Simulation summary

r2SCAN+rVV10 gives the reaction O-H* + SiMe3(NEt2) → O-SiMe3* + HNEt2 (SiMe3(NEt2) = (diethylamino)trimethylsilane) on methylated amorphous SiO₂ with 2.8 Si-CH₃/nm² and 1.4 OH/nm² (model of SiOCH) (1.45 nm² periodic slab model) (remark: one patch of a glass that a learned potential made; the slab may have a lower form) a length of the new Si-O bond in the product of 1.65 Å.